{"formula": "lithium zirconium nitride (Li2ZrN2)", "sg": "P-3m1", "xc": "PET-OMat, on slabs that it relaxed and DFT didn't", "mean surface energy γ of the equilibrium morphology, with slab geometries optimised by an ML potential alone [J/m²]": 0.68, "fraction of the equilibrium crystal shape covered by its dominant {hkl} family, from slabs relaxed only with a machine-learning potential [%]": 53, "equilibrium morphology flatness (slabs optimized with a machine-learning force field alone)": 2.19, "elongation of the equilibrium crystal shape from slabs relaxed only with a machine-learning interatomic potential": 1, "Wulff particle sphericity Ψ (slabs relaxed by MLFF only)": 0.76}
{"formula": "LiMg2Ga", "sg": "Fm-3m", "xc": "DFT-r2SCAN", "calculated band-gap energy [eV]": 0.00}
{"formula": "AlBa3GeF5", "sg": "R-3m", "case": "element: F, temperature: 800, vacancies: 0", "xc": "PET-MAD, by classical dynamics", "activation energy of fluorine self-diffusion in the pristine crystal from universal-potential molecular dynamics [eV]": 1.04}
{"formula": "ordered Na0.5Li0.5SrH3", "sg": "P21/c", "xc": "DFT-r2SCAN", "atomic volume [Å³/atom]": 13.4}
{"formula": "BeRb2S2", "sg": "Ibam", "case": "substitutional P on the S site", "xc": "the study of a defect (r2SCAN+rVV10, against HSE06's band edges)", "E_form (mid-gap Fermi level, growth conditions favoring the defect) [eV]": 1.22}
{"formula": "ZnGa2O4", "sg": "R3m", "xc": "DD-r2SCANH with spin-orbit coupling", "calculated band-gap energy [eV]": 4.99}
{"formula": "trihafnium tetranitride (Hf3N4)", "sg": "C2/m", "xc": "r2SCAN, from the elastic constants", "polycrystalline P-wave velocity VP [km s⁻¹]": 5.97, "vt (polycrystal) [km s⁻¹]": 3.49, "Debye temperature (TD) derived from the elastic tensor [K]": 485}
{"formula": "wurtzite zinc monosulfide", "sg": "P63mc", "observed": "density 4.09 g/cm³ (wurtzite 2H, X-ray density); ZnS (zinc blende, F-43m): cohesive energy 609 kJ/mol, or 3.16 eV per atom", "xc": "DFT-r2SCAN", "D_calc [g cm⁻³]": 4.13, "energy above the lowest-energy combination of other phases [meV atom⁻¹]": -597, "E_coh per atom [eV per atom]": 3.19}
{"formula": "K4Au7Ge2", "sg": "R-3m", "case": "(01-15) surface", "xc": "DFT-PBE", "electron work function [eV]": 3.07}
{"formula": "Si: silicon with 2 Sb added and 1 Si removed, in charge state +1, structure 81d96f", "xc": "Our DFT code (PBEsol)", "ΔE vs. initial structure [eV]": -0.15}
{"formula": "grossular garnet Al2Ca3Si3O12", "observed": "formation enthalpy -6643.1 kJ/mol (garnet (grossular), 298.15 K)", "xc": "r2SCAN+rVV10", "formation energy from the elements [eV per atom]": -3.38}
{"formula": "germanium in silicon (001) strained by +4% and exposed to antimony at Δμ = −0.05 eV", "xc": "VASP (PBE)", "surface formation energy [J/m²]": 0.318, "chemical potential at which the surface clears [eV]": -1.01, "mean surface stress τ [N/m]": 0.201, "distance to the nearest phase boundary [eV]": 0.83}
{"formula": "HfPb2GeO6", "sg": "R3", "xc": "r2SCAN+rVV10", "D_calc [g cm⁻³]": 8.04, "energy above the lowest-energy combination of other phases [meV atom⁻¹]": 83, "E_coh per atom [eV per atom]": 5.57}
{"formula": "AlNaC", "sg": "P4/nmm", "xc": "the learned potential PET-MAD, at its own relaxed structure and not DFT's", "V_atom (MLIP) [Å³/atom]": 13.50, "MLIP formation energy [eV per atom]": 0.056, "energy above competing phases from a machine-learned potential [meV atom⁻¹]": 177}
{"formula": "AgAlP2S6", "sg": "C2", "xc": "rev-vdW-DF2", "net magnetic moment μ [μB per atom]": 0.00}
{"formula": "K2ZnSiO4", "sg": "I-4", "case": "neutral Zn vacancy, Zn-rich", "xc": "DFT-r2SCAN", "defect formation energy [eV]": 6.59}
{"formula": "BiIn2(11-20) slab", "sg": "P63/mmc", "xc": "DFT-r2SCAN", "r²SCAN barrier height Eb for dissociative chemisorption of gaseous NH3 [eV]": 1.79, "r2SCAN E_act for NH3_ads dissociation [eV]": 2.05, "ETS(NH3 dissociation, r²SCAN) [eV]": 1.79, "adsorption energy of the undissociated NH3 molecule with the r²SCAN meta-GGA [eV]": -0.26, "r2SCAN dissociative adsorption energy of NH3 (adjacent fragments) [eV]": 1.26}
{"formula": "SnBaI4", "sg": "C2/m", "xc": "G₀W₀@r2SCAN", "calculated QP gap at the G0W0 level [eV]": 3.57}
{"formula": "10^19.05 cm⁻³ Be-doped BP from growth at 1100 °C and anion share 1", "xc": "VASP (PBEsol)", "remark": "in holes, at the solubility limit", "base-10 logarithm of the doping limit per cm³": 18.55}
{"formula": "IrThP(10-12) slab", "sg": "P63/mmc", "xc": "RPBE", "carbon adsorption energy calculated with the RPBE functional [eV]": 2.13}
{"formula": "CrGeTe2", "sg": "P4/mmm", "xc": "r2SCAN+rVV10", "net magnetic moment μ [μB per atom]": 1.00}
{"formula": "caesium hexafluoroantimonate (CsSbF6)", "sg": "R-3", "xc": "DFT-r2SCAN", "D_calc [g cm⁻³]": 4.23, "energy above the lowest-energy combination of other phases [meV atom⁻¹]": -99, "E_coh per atom [eV per atom]": 3.86}
{"formula": "Mg3TeO6", "sg": "R3", "xc": "DFT-r2SCAN", "formation energy from the elements [eV per atom]": -2.33}
{"formula": "Sn2RuAc", "sg": "Cmcm", "xc": "DFT-r2SCAN", "formation energy from the elements [eV per atom]": -0.51}
{"formula": "Bi2PbS4", "sg": "R-3m", "xc": "r2SCAN+rVV10", "calculated band-gap energy [eV]": 1.06}
{"formula": "Li2CdSiS4", "sg": "I-42m", "case": "neutral Cd vacancy, Cd-rich", "xc": "r2SCAN+rVV10", "defect formation energy [eV]": 4.01}
{"formula": "Ni4La3Si4", "sg": "I4/mmm", "xc": "r2SCAN+rVV10", "net magnetic moment μ [μB per atom]": 0.00}
{"formula": "Sm3S2F5", "sg": "Imm2", "xc": "a learned potential, on a structure that the potential relaxed and DFT didn't", "MLIP-relaxed volume (no DFT relaxation) [Å³/atom]": 15.69, "energy of formation ΔEf from a machine-learned interatomic potential at the geometry optimized with that potential rather than DFT [eV per atom]": -3.625, "machine-learned force field energy above the hull of competing phases (MLFF-optimised geometry, not optimised by DFT) [meV atom⁻¹]": 128}
{"formula": "Ag(111)-supported Ag3Pd at a temperature of 40 °C", "xc": "RPBE", "εd − EF [eV]": -3.73, "lowest energy of exchange with the subsurface layer [eV]": -0.19, "ΔE_ads(CO) [eV]": -0.948}
{"formula": "Ba2Bi3", "sg": "Immm", "case": "(011) surface", "xc": "DFT-PBE", "surface energy per unit area [J/m²]": 0.33}
{"formula": "ZnKP", "sg": "P-6m2", "case": "gap: HSE06, wavelength: 589, thickness: 500", "xc": "DFT-r2SCAN", "calculated Kane energy at the minimum direct band gap [eV]": 5.04}
{"formula": "CeLa2O4S", "sg": "R-3m", "xc": "r2SCAN+U", "D_calc [g cm⁻³]": 6.15, "energy above the lowest-energy combination of other phases [meV atom⁻¹]": 24}